Computed values

## Nb2TeO8 in No. 12
DFT-r2SCAN results
electron band mass: 0.77 m_0

## Sr3Sc2O6 in No. 139
DFT-r2SCAN results
electron band mass: 1.30 m_0

## RhSnF6 in No. 2
DFT-r2SCAN results
electron band mass: 2.70 m_0

## C8H6Cd2I4N4 in No. 14
r2SCAN+rVV10 results
electron band mass: 9.30 m_0

## MgFe(SeO4)2 in I-4m2
r2SCAN+U results
electron band mass: 0.45 m_0

## C7H6AuCl3N2 in Cc
r2SCAN+rVV10 results
electron band mass: 3.40 m_0

## SrCuPaS4 in P21/m
DFT-r2SCAN results
electron band mass: 12.00 m_0

## C5H4N2O4Zn in No. 14
r2SCAN+rVV10 results
electron band mass: 15.00 m_0

## PdSiSe in No. 29
DFT-r2SCAN results
electron band mass: 0.14 m_0

## C18H12BrN5O in P-1
r2SCAN+rVV10 results
electron band mass: 10.00 m_0

## VO(H2PO2)2·H2O in No. 15
r2SCAN+U+rVV10 results
electron band mass: 14.00 m_0

## MnSnGeO5 in No. 15
r2SCAN+U results
electron band mass: 0.32 m_0

## KLiFe2Cl8 in No. 12
r2SCAN+U+rVV10 results
electron band mass: 35.00 m_0

## C26H32N10NiS2 in P-1
r2SCAN+rVV10 results
electron band mass: 47.00 m_0

## Cs3AuF2 in No. 26
r2SCAN+rVV10 results
electron band mass: 0.57 m_0

## PdC4N2H6Br2 in No. 14
r2SCAN+rVV10 results
electron band mass: 38.00 m_0